Th3Sn [Pm-3m] by DFT (r2SCAN) → theoretical band-gap energy 0.00 eV
monoclinic NiTeO₄ [P2₁/c] by a learned potential, on slabs that it relaxed and DFT didn't → mean surface energy γ of the equilibrium morphology (slabs relaxed by ML force field, not by DFT) 1.47 J/m2, Wulff area fraction of the main facet family from slabs relaxed with a machine-learning potential but not with DFT 25 %, equilibrium morphology flatness from MLFF-optimised slabs without DFT re-optimisation 1.01, Wulff shape elongation (MLIP-relaxed slabs, no DFT relaxation) 1.452, sphericity of the equilibrium crystal shape from slabs relaxed with a machine-learning potential rather than DFT 0.94
pyrochlore Cd₂Sb₂O₇ by r2SCAN+rVV10 → elastic shear modulus 95 GPa, Young's modulus (Y) 243 GPa
triclinic Na₂Se₂O₇ [P1̄] by DD-r2SCANH with spin-orbit coupling → energy by which the lowest direct gap exceeds the band gap with the DD-r2SCANH functional 0.13 eV